{"formula": "Cu", "sg": "Fm-3m", "case": "step running along the [1-12] direction on the (110) facet, obtained from the unreconstructed stepped (7 5 -1) surface with single-layer steps and 6.2 Å terraces", "xc": "PBEsol", "remark": "the same calculation in r2SCAN+rVV10 missed its lab check", "energy to form one repeat length of step edge [meV]": 172, "step line energy [meV/Å]": 39.5}
{"formula": "NiAl", "sg": "Pm-3m", "case": "step running along the [1-11] direction on the (110) facet, obtained from the unreconstructed stepped (3 2 -1) surface with single-layer steps and 5.8 Å terraces", "xc": "LDA on rescaled PBEsol geometries", "remark": "the same calculation in r2SCAN+rVV10 missed its lab check", "energy to form one repeat length of step edge [meV]": 743, "step line energy [meV/Å]": 151.2}
{"formula": "Ru", "sg": "P63/mmc", "case": "[-12-10] step (for a miscut toward (0001)) on the (10-11) surface, one-layer step derived from non-reconstructed vicinal (10-12), 6.0 Å terraces capped by a narrowly spaced plane pair, energetically preferred edge termination at the PBEsol level, its lowest-coordination site being Ru with 7 nearest neighbors", "xc": "PBEsol", "remark": "the same calculation in r2SCAN+rVV10 missed its lab check; depends on the convention for the terraces' area, here their perpendicular projection", "energy to form one repeat length of step edge [meV]": 412, "step line energy [meV/Å]": 153.4}
{"formula": "RuAl", "sg": "Pm-3m", "case": "step running along the [1-10] direction on the (110) facet, single-height step on vicinal (2 2 -1) with 6.0 Å wide terraces, no reconstruction, PBEsol lowest-energy edge at midpoint chemical potentials, minimum coordination number 7 at Al, 0.5 extra Al atoms per repeat unit with respect to the bulk and terraces", "xc": "RPBE on rescaled PBEsol geometries", "remark": "the same calculation in r2SCAN+rVV10 missed its lab check", "E_step per period (μ halfway between the pure-element limits) [meV]": 201, "step formation energy β per unit length (chemical potentials halfway between the elemental limits) [meV/Å]": 47.1, "step formation energy per period in the Ru-rich limit (μ_Ru of pure Ru) [meV]": 516, "step formation energy per period in the Al-rich limit (μ_Al of pure Al) [meV]": -113}